Simulation summary

formula & space group & system & method & remark & ²⁷Al Fermi contact coupling A$_{iso}$ [MHz] & ²⁷Al anisotropic hyperfine constant b (A∥ = a + 2b) [MHz] \\
\hline
θ-Al$_2$O$_3$ & C2/m, #12 & $\mathrm{N_{O}}$-$\mathrm{V_{Al}}$ associate, charge +3, spin 1/2, on the Al site with 4 O at a mean 1.77 Å and the O site with 3 Al at a mean 1.83 Å, about Cs symmetry, nucleus: Al with 6 O at 1.82 to 2.17 Å, 3.08 Å from the atom with the most spin & r2SCAN on HSE06 geometries & the isotropic part lacks core polarization & 5.21 & 1.13 \\
wurtzite AlN & P63mc & Ni on Al's site, charge -1, spin 1, about Cs symmetry, nucleus: Al with 4 N at 1.85 to 1.92 Å, 3.06 Å from the atom with the most spin & PBEsol on HSE06 geometries & the isotropic part lacks core polarization & -2.67 & 0.48 \\